Calculated properties

Cu$_{3}$VO$_{6}$ (copper vanadium oxide) [Cmc2$_{1}$, No. 36] was studied in r2SCAN+U+rVV10, where its bulk modulus B equals 62 GPa.

gasparite-(La) (lanthanum orthoarsenate) was studied in evGW0 from r2SCAN, where its minimum direct band gap (evGW0) equals 7.89 eV.

Within DFT (PBEsol), a (100) slab of Ta$_{4}$N$_{5}$ (tantalum nitride) [I4/m, No. 87] is found to have a surface energy per unit area of 2.00 J/m^2.

Within r2SCAN+rVV10, Tl$_{3}$(CO$_{3}$)F [P2$_{1}$, No. 4] is found to have a hole polaron level above the VBM of 1.34 eV and a self-trapping energy E$_{ST}$ of a hole of 0.56 eV.

Within r2SCAN+rVV10, TlNb$_{12}$Te$_{16}$ (thallium niobium telluride) [Cm, No. 8] is found to have a formation energy from the elements of -0.56 eV per atom.

titanium(II) telluride [P6$_{3}$/mmc, No. 194] was studied in r2SCAN+rVV10, where its formation energy from the elements equals -0.78 eV per atom.

A (011) slab of V$_{6}$Si$_{5}$ (vanadium silicide) [Ibam, No. 72] was studied in DFT (PBEsol), where its surface energy per unit area equals 2.53 J/m^2.

Within HSEsol, RbLa2CuW4O16 [P1] is found to have a formation energy from the elements of -2.46 eV per atom.

YScO$_{2}$(O$_{2}$) [Cm, No. 8] was studied in r2SCAN meta-GGA, where its theoretical lowest direct bandgap equals 4.16 eV.

kyawthuite (bismuth antimonate) was studied in the study of doping limits (r2SCAN+rVV10, against HSE06's band edges), where its n-type doping limit below the conduction band minimum equals 0.12 eV and its VBM-referenced Fermi energy at the hole-doping limit equals 1.06 eV.

Within r2SCAN+rVV10, La$_{3}$N$_{2}$ (lanthanum nitride) [C2/m, No. 12] is found to have a density of 6.62 g cm⁻³, an E$_{compound}$ − E$_{competing}$ phases of 36 meV atom⁻¹, a cohesion energy of 5.71 eV per atom and a DOS(E$_{F}$) of 0.54 per eV per atom.

Mo$_{3}$Si$_{4}$ (molybdenum silicide) [I4/mmm, No. 139] was studied in r2SCAN meta-GGA, where its theoretical electronic band gap equals 0.00 eV.

Within r2SCAN meta-GGA, a (010) slab of Ba$_{2}$Nb$_{2}$O$_{7}$ (barium niobium oxide) [C2/m, No. 12] is found to have a surface energy per unit area of 0.48 J/m^2.

antifluorite diberyllium carbide was studied in r2SCAN meta-GGA, where its bulk modulus B equals 207 GPa.

Within r2SCAN meta-GGA, Mg$_{2}$Rh$_{3}$Ga intermetallic [Cmmm, No. 65] is found to have a bulk modulus B of 152 GPa.

A (111) slab of Pd$_{5}$PtSi (palladium platinum silicide) [P4/mmm, No. 123] was studied in r2SCAN meta-GGA, where its workfunction equals 5.00 eV.

Within r2SCAN meta-GGA, Ga2MoO6 [P42/mnm] is found to have a cell volume per atom of 10.3 Å³ per atom.

Within r2SCAN meta-GGA, CoHf$_{2}$N$_{2}$ (cobalt hafnium nitride) [I4/mmm, No. 139] is found to have a net magnetization of 0.16 Bohr magnetons per atom.

Within r2SCAN meta-GGA, Mn$_{5}$Fe$_{5}$Ga$_{2}$ intermetallic [Cm, No. 8] is found to have a bulk modulus B of 106 GPa.

Within r2SCANh, Ga$_{18}$O$_{18}$(AsO$_{4}$)$_{5}$(PO$_{4}$) [P1, No. 1] is found to have a theoretical band gap with SOC of 4.58 eV, a density of 5.16 g cm⁻³ and an E$_{compound}$ − E$_{competing}$ phases of 13 meV atom⁻¹.

The (101) surface of FeCo5Ga2 [I4/mmm] was studied in r2SCAN meta-GGA, where its workfunction equals 4.27 eV.

Mg6SiO8 [Fm-3m] was studied in HSE06 hybrid DFT, where its cell volume per atom equals 9.5 Å³ per atom.

Within r2SCAN meta-GGA, Nb$_{16}$O$_{24}$F [P-1, No. 2] (ISPIN = 1) is found to have a formation energy from the elements of -2.52 eV per atom.

Within HSE06+D3, NaBiGeTe$_{3}$ [P3m1, No. 156] is found to have a formation energy from the elements of -0.42 eV per atom.